[r2SCAN ΔSCF on r2SCAN+rVV10 geometries] hydroxylated m-HfO₂(1̄11) surface with terminal OH, bridging OH and H₂O coverages of 2.3, 2.3 and 2.3 nm⁻², C atom (in C12H33HfN4; bonded to 3 H and N; C-N 1.46 Å; one of 3 alike) of reacted Hf(NEtMe)4 (turned into C12H33HfN4 (with H from the slab, on Hf and O)), coverage 0.76 per nm² (remark: its lab check passed, but had no case like this; other products may be lower): core-level C 1s binding energy (from the vacuum level of the adsorbate-free surface, calibrated to one measured line) = 290.18 eV
[rev-vdW-DF2] H₂* → 2 H* on the (110) facet of NiAl, Al/Ni-terminated and precovered with 14.9 H per nm², 0.94 nm² cell (remark: this method missed its lab check on clean surfaces' barriers; the layer rearranges into a higher form than its reference, and a lower one may exist; DFT didn't follow the whole path): reverse activation barrier from the separately adsorbed products = 0.55 eV